Simulation summary

Formula, Symmetry, Case, experiment, Theory, Result
Ag2AlGaSSe3, P1, -, -, DFT (r2SCAN), energy of formation -0.67 eV per atom
stibnite antimony sulfide, -, "Pd dopant on a Sb site (3-fold site), 1 in 16", undoped Sb2S3 (Pnma): band gap = 1.7 eV (0 K), hybrid DFT (HSE06), calculated widest gap near the Fermi level 1.272 eV; calculated gap between filled and empty levels 0.000 eV